Simulation summary

Crystal & Symmetry & System & Theory & Result \\
\hline
tetragonal Sc$_4$Te & P$\bar{4}$2$_1$c & - & DFT-r2SCAN & near-Fermi-level density of states (DOS, window half-width ≈ 0.2 eV) 0.860 states/eV per atom \\
tetragonal HfZrSi$_2$O$_8$ & I$\bar{4}$m2 & uniaxial [001] strain of +2% & DFT-PBE & computed direct band gap 5.015 eV \\
orthorhombic TiNbAl$_6$ & Cmmm & uniaxial [100] strain of -1% & DFT-PBE & V/N 15.9 Å³/atom \\
orthorhombic NbTi$_3$O$_8$ & C222 & +0.5% equibiaxial strain in (001) & DFT-PBE & a 5.493 angstrom; unit-cell edge length b 9.773 angstrom; lattice parameter c 5.436 angstrom; theoretical density 4.148 g cm⁻³; mean nearest-neighbor separation 1.970 angstrom; minimum first-shell distance around O 1.949 angstrom \\
rhombohedral In$_3$GaO$_6$ & R3 & - & DFT-r2SCAN & computed energy band gap 1.73 eV \\
Fe2PtNi2 & I4mm & - & rSCAN & magnetic moment per atom 1.50 μ_B/atom \\
NaLaZr2O6 & P4/mmm & - & MACE-MPA-0 (machine-learned potential) & V/N 14.4 Å³/atom \\
rhombohedral Hf$_2$Ti$_2$TaN$_5$ & R3m & - & DFT-PBE & near-Fermi-level density of states (DOS, window half-width ≈ 0.2 eV) 0.361 states/eV per atom \\
cubic Y$_3$TiN$_4$ & Pm$\bar{3}$m & - & DFT-PBE & V/N 13.5 Å³/atom \\
tetragonal Sr$_2$TiRuO$_6$ & I4/m & +0.8% equibiaxial strain in (001) & LAK & computed energy band gap 0.00 eV \\
orthorhombic Zr$_4$O$_7$Se & Pmm2 & - & MACE-MPA-0 (machine-learned potential) & V/N 14.1 Å³/atom \\
hexagonal nickel selenide & P6$_3$/mmc & - & DFT-r2SCAN & near-Fermi-level density of states (DOS, window half-width ≈ 0.2 eV) 0.622 states/eV per atom; average Fermi velocity 4.149 10⁵ m/s \\